Simulation summary

r2SCAN+rVV10 predicts that PtTe$_{2}$ [P6$_{3}$mc] has a formation energy per atom of -0.41 eV per atom. In the lab, PtTe2 (P-3m1) shows a formation enthalpy of -14 kcal/mol (298 K).
DFT (r2SCAN) gives HfPt2Zn [I4/mmm] a formation energy per atom of -0.97 eV per atom.
r2SCAN+U predicts that Sr$_{4}$TiMo$_{3}$O$_{12}$ [P2/m] has a formation energy per atom of -2.84 eV per atom.
DFT (r2SCAN) gives Ba$_{4}$AlSn$_{3}$ [Pmm2] a formation energy per atom of -0.70 eV per atom.
DFT (r2SCAN) predicts that ZrTaFe2 [P4/mmm] has a formation energy per atom of -0.04 eV per atom.
DFT (r2SCAN) predicts that ordered Zr$_{0.75}$Ti$_{0.25}$Zn$_{2}$ [P3m1] has a formation energy per atom of -0.35 eV per atom.
DFT (r2SCAN) gives CrPt$_{2}$Au [P4/mmm] a formation energy per atom of -0.22 eV per atom.
DFT (r2SCAN) gives Sr$_{3}$Co$_{2}$Sn$_{7}$ [Cmmm] a formation energy per atom of -0.36 eV per atom.
DFT (r2SCAN) gives Ti$_{4}$Zn$_{2}$In$_{3}$ [C2/m] a formation energy per atom of -0.16 eV per atom.
DFT (r2SCAN) gives VMnGa [I4mm] a formation energy per atom of -0.31 eV per atom.
DFT (r2SCAN) predicts that V2Mo [I4/mmm] has a formation energy per atom of -0.09 eV per atom.
DFT (r2SCAN) gives SrBiO(BO$_{3}$) [C2/m] a formation energy per atom of -2.36 eV per atom.
r2SCAN+rVV10 gives C14H12CuN2O10 [P-1] a formation energy per atom of -0.58 eV per atom.
DFT (r2SCAN) predicts that Ba$_{2}$AgAu$_{3}$Sn$_{4}$ [P$\bar{4}$m2] has a formation energy per atom of -0.59 eV per atom.
DFT (r2SCAN) gives NiPd$_{6}$Zn$_{5}$ [Cmmm] a formation energy per atom of -0.50 eV per atom.
r2SCAN+rVV10 predicts that La$_{5}$As$_{4}$S [I4/mmm] has a formation energy per atom of -1.98 eV per atom.
r2SCAN+rVV10 predicts that CeCBr [C2/m] has a formation energy per atom of -1.25 eV per atom.
DFT (r2SCAN) predicts that Sr$_{3}$InRhO$_{6}$ [R$\bar{3}$c] has a formation energy per atom of -2.38 eV per atom.
r2SCAN+U gives Tl$_{2}$MoF$_{6}$ [P$\bar{3}$m1] a formation energy per atom of -2.46 eV per atom.
DFT (r2SCAN) predicts that Ba$_{4}$Bi$_{3}$O$_{11}$ [Amm2] has a formation energy per atom of -1.93 eV per atom.
DFT (r2SCAN) gives Ti$_{2}$CoNi [Amm2] a formation energy per atom of -0.32 eV per atom.
r2SCAN+U+rVV10 predicts that MnGe$_{2}$Br$_{6}$ [C2/m] has a formation energy per atom of -0.78 eV per atom.
DFT (r2SCAN) gives Pd3Au2Zn2 [C2/m] a formation energy per atom of -0.34 eV per atom.
DFT (r2SCAN) predicts that Y$_{5}$ZnSe$_{4}$ [I4/m] has a formation energy per atom of -1.73 eV per atom.
r2SCAN+U predicts that AgCuCr$_{2}$O$_{4}$ [P$\bar{6}$m2] has a formation energy per atom of -1.70 eV per atom.
r2SCAN+U gives LiGaUCl$_{6}$ [P$\bar{3}$1c] a formation energy per atom of -1.78 eV per atom.
DFT (r2SCAN) predicts that Zr$_{2}$NiSiP [P6$_{3}$/mmc] has a formation energy per atom of -1.17 eV per atom.
r2SCAN+U predicts that CrW$_{3}$(PO$_{4}$)$_{6}$ [P1] has a formation energy per atom of -2.36 eV per atom.
r2SCAN+rVV10 predicts that AlAsSe3 [C2/m] has a formation energy per atom of -0.48 eV per atom.
DFT (r2SCAN) gives MgZnGaAl$_{2}$ [I4mm] a formation energy per atom of -0.06 eV per atom.
r2SCAN+U predicts that AgCuF$_{3}$ [P4/mmm] has a formation energy per atom of -1.55 eV per atom.
r2SCAN+rVV10 predicts that rutile-type CaBr$_{2}$ has a formation energy per atom of -2.29 eV per atom. As measured, CaBr2 (Pnnm) has a formation enthalpy of -161.3 kcal/mol, or -2.332 eV/atom.